Calculated properties

DFT-PBE predicts that the (11-20) surface of hexagonal WN (space group P-6m2) (8.6 Å film) has a N(E) within ~0.2 eV of EF of 0.537 states/eV per atom.
SCC-DFTB (tight binding) predicts that the (001) surface of beta-tin Si (space group I41/amd) (4.6 Å film) (remark: doubtful) has a N(E) within ~0.2 eV of EF of 0.352 states/eV per atom.